crystal  symmetry  theory  dNN(Fe–F) [Å]
iron fluoride (FeF2)  Pbcn, No. 60  r²SCAN+U  2.03